DFT results

(001) face of monoclinic HfO2, reconstructed while bare and then modified by replacing O with 2 F at 5.7 per nm², recoil ejection of HfF from the surface, collective outward-normal kick to HfF, 3 Hf-O and 3 Hf-F surface bonds, Hf 1.69 Å below the highest atom, 1.06 nm² cell, 0 K by r2SCAN molecular dynamics (remark: not checked against measurements; may be off, as the trajectory didn't conserve energy well) -> outward kinetic energy left to the HfF4 once it has escaped (estimated after a recoil of 12.41 eV) 0.26 eV
OH-terminated α-cristobalite SiO2(101) with 4.9 single Si-OH groups per nm², band of the Si-O stretch of O bonded to Hf and Si (mixed with the Hf-O stretch of O bonded to Hf and Si; one mode per cell) at the reacting site before the step O-Hf(NEtMe)(OH)2* + H2O → O-Hf(OH)3* + HNEtMe (earlier: Hf(NEtMe)4 binds at O-H and loses NEtMe as HNEtMe, then H2O replaces the grafted group's NEtMe with OH, releasing HNEtMe (twice)), computational cell 1.6 nm² in area by GGA-PBEsol (remark: not checked against measurements) -> infrared intensity (per cell, field normal to the surface) 280 km/mol
GaN, Fe on the Ga site neighboring S on the N site, charge +1, spin 5/2, about C3v symmetry, nucleus: Ga with 4 N at 1.94 to 1.96 Å, 3.23 Å from the atom with the most spin, mean of 6 alike by DD-PBE0 on HSE06 geometries -> quadrupole coupling eQVzz/h of ⁶⁹Ga -5.43 MHz, net spin on the atom (in its Voronoi cell) 0.011 electrons